First-principles data

Crystal, Space group, System, Functional, Calculated energy gap [eV], experiment
zinc-blende SiGe(110) surface, "F4̄3m, no. 216", "7.8 Å slab, dangling bonds saturated with H", revTPSS, 1.2, "Si0.5Ge0.5 (alloy, amorphous): optical gap = 1.43 eV (film, hydrogenated a-Si,Ge:H, about 50 at.% Ge, magnetron sputtered, Tauc plot)"
zirconium, -, "thin film exposing the (111) face, roughly 10 Å in thickness, outermost Zr sites occupied by Hf", PW91, 0.0, -
ZrAsBr, "P3m1, no. 156", -, HSE06@PBE, 2.0, -
In3GaPAs3, Pmm2, -, optB88-vdW, 0.0, -